pyrochlore La2Hf2O7 was studied in HSE06, where its calculated min. direct gap equals 5.98 eV.